DFT results

We ran r2SCAN on SnGe2Pb2 (Imm2, orthorhombic) and found that its ρ is 6.930 g/cm³, its avg. NN distance r_NN is 2.714 Å, its cell parameter a is 4.411 Å, its lattice parameter b is 4.473 Å, its unit-cell parameter c is 32.96 Å and its ⟨d⟩ from the Pb site to its 4 NNs is 2.894 Å.
When Zr3TiSiGe (P-6m2, hexagonal) is calculated with mBEEF (remark: doubtful: it includes the strain energy of another functional's geometry), the enthalpy of formation is -0.58 eV per atom.
We ran BEEF-vdW on GaMg (C2/m, monoclinic) and found that its electronic density of states near the Fermi level (within about 0.2 eV) is 0.385 states/eV per atom and its average electron speed at the Fermi level is 10.71 10⁵ m/s.
We ran HSE06 on IrIn2BiO8 (Cmmm) (-1.6% biaxial strain in the (001) plane) and found that its maximum local spin moment is 1.216 μ_B.
We ran r2SCAN on Ti3MoAl8 (Cm) and found that its volume per atom is 15.5 Å³/atom.
When Ga2Cu4AgLiS8 (Amm2, orthorhombic) is calculated with r2SCAN, the maximum first-shell bond length around copper is 2.274 Å.
We ran PBEsol on Ru2Te (P63/mmc, hexagonal) and found that its electronic density of states near the Fermi level (within about 0.2 eV) is 0.948 states/eV per atom, its modulus of rigidity (Hill average) is 53.60 GPa, its E_Hill is 147.2 GPa, its elastic constant C11 is 277.1 GPa, its elastic constant C12 is 197.4 GPa and its elastic constant C13 is 142.8 GPa.
When Na2H4GaO4Cl (P4/nmm, tetragonal) is calculated with MACE-MPA-0+D3(BJ) (machine-learned potential), the elastic constant C44 is 19.64 GPa, the ν_H is 0.303, the polycrystalline longitudinal elastic wave velocity v_l is 4.357 km s⁻¹, the isotropic aggregate V_S is 2.315 km s⁻¹ and the Θ_D (elastic) is 335.3 K.
We ran MACE-MPA-0 (machine-learned potential) on Mn3CoIn4 (P4/mmm) and found that its elastic constant C44 is 55.42 GPa, its ν_H is 0.305, its polycrystalline longitudinal elastic wave velocity v_l is 3.870 km s⁻¹, its isotropic aggregate V_S is 2.049 km s⁻¹ and its Θ_D (elastic) is 264.3 K.
We ran PBEsol on Zn2MnPN4 (Amm2) and found that its volume per atom is 10.5 Å³/atom.
We ran HSE06 on InB3NP3 (Pm, monoclinic) (at 6 GPa) and found that its calculated band gap E_g is 0.00 eV.
We ran HSE06 on Sc5P4S (I4/mmm, tetragonal) (at 3 GPa) and found that its volume per atom is 17.9 Å³/atom.
We ran HSE06 on H4PbAsCl3 (R3, rhombohedral) and found that its calculated band gap E_g is 2.70 eV.
When AuTlSe (Cmcm, orthorhombic) is calculated with LDA, the calculated band gap E_g is 0.27 eV.
We ran r2SCAN on Mo4W4Nb3Ta3 (Amm2, orthorhombic) (Amm2 chemical order, 67% hetero-pairs) and found that its enthalpy of formation is -0.06 eV per atom.
When RbPH (P1) (on the lattice of CsPH) is calculated with r2SCAN, the calculated E_g^dir is 2.146 eV.